We ran RPA, on RPBE's structures on the Ag3ZnIn(010) surface (P-1, No. 2) (remark: relaxed again to a volume 9% larger than its try's) and found that its ΔE_ads of OH at the RPA level is 0.02 eV. When Zr5Si2SbO (Cmcm, No. 63) is calculated with r²SCAN, the average volume per atom is 17.8 Å³ per atom. We ran r²SCAN on the Ba2ThO4(110) surface (Pbam, No. 55) and found that its ionization potential is 3.04 eV. When NaY7Ag2Si6As4 (Cm) is calculated with r²SCAN, the average volume per atom is 22.1 Å³ per atom.